DFT results

Within SevenNet-l3i5 (machine-learned potential), TaW2Si2C5 (P3m1) is found to have a bulk modulus of 251 GPa.

Within r2SCAN meta-GGA, NaK2RbBr4 (P2/m) (+1.5% isotropic strain within the (001) plane) is found to have a lattice constant a of 8.125 Å, a lattice constant b of 4.698 Å, a lattice constant c of 7.956 Å, a density of 2.944 g/cm³, a mean distance to the nearest neighbour of 3.231 Å and a shortest distance from Br to its first shell of neighbours of 3.156 Å.

C15 NbCr2 (Fd-3m) (+0.8% uniaxial strain along [001]) was studied in DFT (PBEsol), where its lowest optical phonon at the zone centre (negative if imaginary) equals 192.2 cm⁻¹.

RbRhS2 (R-3m) was studied in BLYP, where its mean electron effective mass equals 0.38 electron masses.

ZnPt2MgBa (I-4m2) was studied in TM, where its density of states within about 0.2 eV of the Fermi level equals 0.361 states/eV per atom.

Within HSE06 hybrid DFT, VTaC (R3m) is found to have a formation energy of -0.53 eV per atom.

AlZr (Pnma) was studied in r2SCAN meta-GGA, where its volume equals 19.4 Å³ per atom.

Be2Zn4S2Te3Se (C2) was studied in vdW-DF3-opt1 (remark: doubtful: it includes the strain energy of another functional's geometry), where its formation energy equals -0.58 eV per atom.

Within r2SCAN-L, Au2MoNb2 (I4/mmm) is found to have a volume of 17.4 Å³ per atom.

montroydite (HgO) (Pnma) (+3.38% shear, axes [100] and [001]) was studied in DFT-LDA, where its energy relative to the unstrained cell equals 0.532 meV/atom and its shear stress equals 0.332 GPa.

Within LMBJ, ScSbO4 (Cmmm) is found to have a mean electron effective mass of 0.45 electron masses.

Within DSH+SOC, AgGeTaO5 (C2/c) is found to have a calculated smallest direct gap of 5.375 eV.

Sb4Se4I3Cl (Cm) was studied in HSE06+D3(BJ), where its hole mass (harmonic mean over directions) equals 0.391 m_e and its energy of mixing from SbSeCl and SbSeI in the R-3m structure equals 5.313 meV/atom.

MgCd2Sn2Se5 (R3m) was studied in PET-OMat-S (machine-learned potential), where its lowest optical phonon at the zone centre (negative if imaginary) equals 26.28 cm⁻¹.

Within DFT (PBEsol), InMnCo2 (Fm-3m) is found to have a density of states within about 0.2 eV of the Fermi level of 0.823 states/eV per atom, a mean Fermi velocity of 1.981 10⁵ m/s, a spin polarisation near the Fermi level of 33.23 %, a shear modulus (Hill average) of 71.15 GPa, a Young's modulus (Hill average) of 188.8 GPa and an elastic constant C11 of 229.0 GPa.

SnGe4Se4Te (R3m) (+0.75% isotropic strain within the (0001) plane) was studied in DFT-LDA, where its volume equals 23.4 Å³ per atom.